Computed values

- a-InGaZnO (In:Ga:Zn = 1:1:2), O atom (bonded to 2 Ga and 1 Zn at 1.81 to 1.91 Å), undefected host, quenched structure no. 4: HSE06 on r²SCAN geometries (remark: such values missed their lab check; a learned potential made the glass) ¹⁷O quadrupole coupling constant (C_Q) 6.11 MHz
- interstitial C at the Σ5 (210)[001] symmetric tilt grain boundary in CsCl-type RuAl, one solute atom per 1.19 nm²: DFT (r2SCAN) (remark: not checked against measurements; the host has moments that may be an artifact) Rice-Wang embrittlement energy per solute atom, signed negative for embrittlers and positive for cohesion enhancers, solute at its lowest-energy site on either fracture surface -0.59 eV, ΔW_sep (solute at its lowest-energy fracture-surface site) -0.08 J m⁻², surface segregation energy from an interstitial site in bulk RuAl, solute at its most stable site on either fracture surface (negative if bound) -1.20 eV
- elementary step *BO → *B + *O on the Si-terminated (101̄2) surface of TaSi₂: harmonic transition-state theory on RPBE//rev-vdW-DF2 (remark: the surface itself rearranges) base-10 logarithm of the per-site reverse rate constant in s⁻¹ at 300 °C and unit coverages 2.0
- gas-phase dissociative ionization e⁻ + PhCOOH → C7H5O2⁺ (SMILES [O]C(=O)c1ccccc1) (rearranged) + H + 2 e⁻, parent molecule: benzoic acid: B2GP-PLYP-D3(BJ)//ωB97X-D3(BJ) (remark: this method's mean absolute error is over its lab check's limit) Eth (thermochemical, 0 K) 11.93 eV
- the aqueous cleavage of the Si-N bond of Si(CH2SiH3)(OH)2-NHSiH3 (a cluster model of SiCN) by HF2⁻, 3 further explicit waters, etchant at 1 mol/L, associative path: r²SCAN-D4/SMD//B3LYP-D4 (remark: this method missed its lab check) relative Gibbs energy of the pre-reactive complex (25 °C, separated reactants as zero) 9.3 kJ/mol, Gibbs free energy of the first transition state (Si-F bond formation) relative to the separated reactants at 25 °C 58.2 kJ/mol, ΔG(INT) vs. separated reactants (adduct, 25 °C) 5.5 kJ/mol, G(product complex) − G(separated reactants) at 25 °C -36.3 kJ/mol
- O-deficient orthorhombic Pca2_1 Hf₀.₇₅Zr₀.₂₅O₂ with uncompensated vacancies on 4.69% of the O sites, stress-free, Hf₂₄Zr₈O₆₁ SQS supercell, one configuration: DFT (LDA) (remark: not checked against measurements) direction-averaged clamped-strain static permittivity 23.0, orientationally averaged ε∞ 6.13, ε11^S (static, a = long axis) 20.1, static dielectric constant along b at fixed strain 24.9, low-frequency dielectric constant along [001], the polar axis, at constant strain 24.0
- (3 NH₂ + 1 NH₃) per 4 top Al atoms on AlN(0001), reaction NH2* + AcOH → OAc* + NH3 (AcOH = acetic acid), 1.00 nm² supercell: rev-vdW-DF2//r²SCAN+rVV10 (remark: not checked against measurements; the polar slab has an unscreened field) reaction energy with the products still adsorbed, referenced to the separated reactants -0.81 eV, overall reaction energy, separated reactants to separated products -0.56 eV, ΔE_des (gaseous product) 0.25 eV
- diamond cubic Si [Fd3̄m], iron interstitial complexed with a hydrogen interstitial (Feᵢ–Hᵢ), charge +1, spin 1, about Cs symmetry, nucleus: Si with 4 Si at 2.34 to 2.53 Å and 1 Fe at 2.35 Å, 2.35 Å from the atom with the most spin: DD-PBE0 on HSE06 geometries Voronoi spin population of the atom 0.019 electrons
- H-free a-SiO_xC_y with 9 at.% C (cell composition Si₄₂C₁₀O₆₄), reaction Si-O + H2O → Si-OH + H-O of one molecule with one Si-O bond, attack on Si bonded to 3 O and 1 C, cleaving one typical 1.63 Å bond to O that bridges 2 Si at 139°: r²SCAN on r²SCAN+rVV10 geometries (remark: barely checked against measurements; the glass is a bond-switching model; other bonds change too; probably about 0.2 eV too low, to judge by coupled cluster on molecules; the highest of 3 saddles; includes the molecule's move from another atom, where it may react more easily) reaction barrier measured from the molecule's most stable state beside the bond 1.50 eV
- amorphous InGaZnO4 of low density (4.75 g/cm³), Ga atom (with a share of the trapped electrons; neighbours O at 1.89, 1.93 and 1.94 Å; nearest metal Zn at 2.82 Å; 1.9 Å from the defect) at an O vacancy (charge 0; the missing O was bonded to 2 In, 1 Ga and 1 Zn; nearest metals Zn at 1.8 Å, Ga at 1.9 Å, In at 2.6 Å, In at 2.6 Å and Ga at 3.3 Å): HSE06 ΔSCF on r²SCAN geometries (remark: not checked against measurements; a learned potential made the glass) Ga 2p binding energy relative to the average for gallium in the defect-free film -1.01 eV
- amorphous In-Ga-Zn oxide (In:Ga:Zn = 1:2:1), O atom (of those within 4 Å) whose 1s level changes most at an O vacancy holding one H (charge +1): LAK on r²SCAN geometries (remark: such values missed their lab check; a learned potential made the glass; some sites include a lasting rearrangement of the glass) average absolute ¹⁷O quadrupole coupling constant C_Q for 12 sites 4.34 MHz, min abs(C_Q) of ¹⁷O over 12 sites 1.69 MHz, maximum magnitude of the ¹⁷O quadrupolar coupling constant C_Q over 12 sites 6.21 MHz, site-to-site variation in the absolute ¹⁷O quadrupole coupling constant C_Q (1σ, 12 sites) 1.58 MHz
- a-InGaZnO (In:Ga:Zn = 2:1:1), O atom (bonded to 2 In and 1 Ga at 1.82 to 2.13 Å), undefected host, quenched structure no. 3: r²SCAN with semicore states (remark: such values missed their lab check; a learned potential made the glass) ¹⁷O quadrupole coupling constant (C_Q) 6.17 MHz
- gaseous TiCl(NH2)2, name: diamidochlorotitanium: binary-encounter-Bethe (BEB) theory on Hartree-Fock orbitals with an ωB97M-V threshold (remark: not checked against measurements; Hartree-Fock's electronic state may differ from DFT's) electron-impact total ionization cross section (TICS) at 50 eV 11.2 Å², electron-impact total ionization cross section (TICS) at 70 eV 11.9 Å², electron-impact total ionization cross section (TICS) at 100 eV 11.6 Å², electron-impact total ionization cross section (TICS) at 200 eV 9.29 Å², electron-impact total ionization cross section (TICS) at 500 eV 5.51 Å², electron-impact total ionization cross section (TICS) at 1000 eV 3.36 Å²
- the gas-phase silylation Al(CH3)3 + Si2H6 → Al(SiH3)(CH3)2 + SiH3CH3: CCSD(T)//ωB97X-D3(BJ) (remark: not checked against measurements) ΔH‡ (298 K, singlet path, vs. separated reactants) 135.1 kJ/mol
- LaIrSi₃ [I4mm], r²SCAN geometry: HSE06 + Boltzmann transport with a constant mean free path (remark: the same calculation in r2SCAN missed its lab check) low-field Hall coefficient R0 for H ∥ a at T = 295 K 0.477 ×10⁻¹⁰ m³/C, ordinary weak-field Hall coefficient at 295 K with the field along the c axis (negative for electron-like carriers) 3.07 ×10⁻¹⁰ m³/C, ordinary RH at 295 K (low-field limit, directional average, negative if electron-like) 1.34 ×10⁻¹⁰ m³/C
- rearranged, fluorinated (1̄11) surface of monoclinic ZrO₂ with fluorine on it, after exchange of 0.8 oxygen atoms per square nanometer for 2 F each, reaction O(surface) + 2 HF(g) → 2 F(surface) + H2O(g), 1.33 nm² surface cell: HSE06//r²SCAN+rVV10 (remark: not checked against measurements; a rebuilt layer, which a real surface needn't reach) average ΔE of reaction over the coverage range from zero to the present coverage -0.90 eV
- Ga(CH₃)₃ + N₂H₄ → Ga(NH₂NH)(CH₃)₂ + CH₄ (gas-phase protonolysis): transition-state theory with Eckart tunneling on CCSD(T)//ωB97X-D3(BJ) (remark: the same calculation in ωB97M-V missed its lab check on rates; its basis overbinds saddles with such heavy atoms, so the barrier is probably too low) log10 k_HPL at 100 °C (k in cm³/molecule/s) -22.3, log10 k_HPL at 200 °C (k in cm³/molecule/s) -20.7, log10 k_HPL at 300 °C (k in cm³/molecule/s) -19.5, log10 k_HPL at 400 °C (k in cm³/molecule/s) -18.5
- SiMe3(OMe) adsorbed on amorphous SiO2 with 4.1 OH per nm², intact molecule, surface coverage 0.69 nm^-2: CCSD(T)-corrected RPA+rSE//r²SCAN+rVV10 (remark: not checked against measurements; one small patch, and a learned potential made the glass; the surface is metastable, as it has a lower form) adsorption energy, negative when adsorption is favourable -0.94 eV
- reaction (Cp)* → cyclo[CCHCHCHCH]* + H* on Si-terminated MnP-type RhSi(011) (axes b < a < c): r²SCAN+rVV10//rev-vdW-DF2 (remark: not checked against measurements) ΔE_rxn (species adsorbed separately) 0.20 eV
- the gas-phase reaction GeMe3(tBu) → GeHMe3 + Me2C=CH2: transition-state theory on r²SCAN-D4//PBE0-D3(BJ) (remark: not checked against measurements) log10 of the high-pressure-limit unimolecular rate constant k∞ in s⁻¹ at 200 °C -27.8, log10 of the high-pressure-limit unimolecular rate constant k∞ in s⁻¹ at 300 °C -20.5, log10 of the high-pressure-limit unimolecular rate constant k∞ in s⁻¹ at 400 °C -15.4
- clean Si-Co-Si trilayer-terminated CoSi₂(111), Zn atom (in CH3Zn; bonded to C, and to Co of the surface) of reacted ZnMe2 (split into CH3Zn (on Co) and CH3 (on Si)), adsorbed at a surface density of 0.91 × 10¹⁴ per cm²: RPBE ΔSCF on r²SCAN+rVV10 geometries (remark: its lab check passed, but had no case like this; its calibration, in a metal, may not carry over; other products may be lower) zinc 2p3/2 electron binding energy below the Fermi level after calibration against a single experimental peak 1021.24 eV
- NiSi [Pnma], Cl migration by the interstitial mechanism, at rest Cl takes a site of Si and pushes that atom out: RPBE on rescaled r²SCAN geometries (remark: not checked against measurements; the small cell strains the interstitial, raising its energy; the small cell strains the saddle, raising its energy; an unconverged hop may be higher; a lower path may have been missed; reaching this path from the most stable site may cost more) energy barrier to diffusion parallel to the (001) plane uncorrected for zero-point vibrations 1.47 eV, energy barrier to diffusion parallel to the (001) plane with zero-point vibrational energy from r2SCAN 1.47 eV
- hydrogen-terminated 4H-SiC(0001) surface, reaction SiH4(g) + H* → SiH3* + H2(g) (exchange with a surface group; the molecule's Si atom gives one of its own H atoms to the leaving group, and takes the surface's) at a surface Si atom, 0.98 nm² surface cell: ωB97M-V//r²SCAN+rVV10 (remark: not checked against measurements; the saddle covers only part of the step) activation barrier relative to the adsorbed state 2.51 eV, ΔETS with reactants at infinite separation as reference 2.34 eV, Eb,rev referenced to the adsorbed products 0.54 eV, overall barrier height, largest energy difference between any state and a later, higher one, counting desorption 2.51 eV
- Li₂AuIn [F4̄3m], r²SCAN geometry: DFT-PBEsol average Fermi velocity 10.9 ×10⁵ m/s
- gaseous Si(vinyl)3, name: trivinylsilicon: ωB97M-V//ωB97X-D3(BJ) Si 3p contribution to the orbital from which the electron is removed in vertical ionisation 56 %, C 2p contribution to the orbital from which the electron is removed in vertical ionisation 34 %, Si 3s contribution to the orbital from which the electron is removed in vertical ionisation 7 %, r.m.s. radius of the orbital that loses an electron on vertical ionisation 2.2 Å
- tetragonal (P42/nmc) HfO2 with Ba on 3.12% of the cation sites and compensating vacancies on 1.56% of the O sites, clamped to the polar phase's (111) plane at +2% biaxial strain, in its own lowest orientation, one quasi-random Hf31BaO63 cell: r²SCAN+rVV10 (remark: not checked against measurements; the tetragonal cell is distorted, and is tetragonal only on average) orientationally averaged ε∞ 4.74
- LaPdCd₂ [Cmcm], at the r2SCAN equilibrium geometry, lattice constants ordered a < c < b: LAK ballistic conductance per unit area across the (111) plane 0.398 ×10¹⁵ S/m²
- gas-phase reaction ZnMe(OSiH3) → Zn(OSiH3) + Me: a collision-limit estimate on r²SCAN-D4//PBE0-D3(BJ) (remark: not checked against measurements) maximum possible log10 k∞ at 200 °C, k∞ in s⁻¹ -15.7, maximum possible log10 k∞ at 300 °C, k∞ in s⁻¹ -9.9, maximum possible log10 k∞ at 400 °C, k∞ in s⁻¹ -5.8
- CaTiO₃ in its perovskite form, (001) film at +3% biaxial strain, space group Pmn21, pseudocubic axes a ≤ b: r²SCAN+rVV10 (remark: not checked against measurements; the cell is polar, so this may be a frozen ferroelectric's response) ionic contribution to the polarization based on formal charges 24.9 μC/cm²
- gaseous ZrCl2I, name: dichloroiodozirconium: ωB97M-V//ωB97X-D3(BJ) (remark: not checked against measurements; a ground state's spin is unsure) adiabatic electron affinity 1.60 eV
- gaseous InF(OH)⁺, singlet, cation of: fluoro(hydroxo)indium: ωB97X-D3(BJ) harm. freq. (mode 1/6, ascending) 147 cm^-1, harm. freq. (mode 2/6, ascending) 164 cm^-1, harm. freq. (mode 3/6, ascending) 659 cm^-1, harm. freq. (mode 4/6, ascending) 774 cm^-1, harm. freq. (mode 5/6, ascending) 910 cm^-1, harm. freq. (mode 6/6, ascending) 3798 cm^-1
- entrance-channel complex of the gas-phase PtCl₂(CO)₂ + Al(CH₃)₃ → Pt(CH₃)Cl(CO)₂ + Al(CH₃)₂Cl exchange reaction, multiplicity = 1: PW6B95-D3(BJ)//ωB97X-D3(BJ) (remark: not checked against measurements) ΔH(298 K) relative to separated reactants -46.8 kJ/mol